Simulation summary

DFT (r2SCAN) gives Eu2SeF2 in P-3m1, trigonal (remark: the magnetic order is undecided) a largest atomic moment of 6.72 μB, a magnetisation of 1.54 T and a lead of parallel spins over the best other order of 1 meV per magnetic atom.